Calculated properties

Compound	Case	Method	Remark	Result
bare NiAl(110)	ordered monolayer of the carboxylic acid C9H18O2 (R-COOH → RCOO* + ½ H2, R = octyl), 3.46 molecules per nm², 2 per cell	r2SCAN+rVV10 on rev-vdW-DF2 geometries	not checked against measurements	monolayer formation energy per molecule from the uncoated substrate and the vapor (negative values favorable) -2.08 eV; φ (uncoated substrate) 4.86 eV
bare (100)-oriented copper surface	ordered monolayer of the carboxylic acid C12H22O2 (R-COOH → RCOO* + ½ H2, R = undec-10-enyl), molecular coverage 3.94 nm⁻², 1 per periodic cell	rev-vdW-DF2	not checked against measurements	monolayer formation energy per molecule from the uncoated substrate and the vapor (negative values favorable) -1.72 eV; SAM formation energy per area vs the unfunctionalized surface and gas-phase precursor (favorable when negative) -6.8 eV/nm²; φ (uncoated substrate) 4.84 eV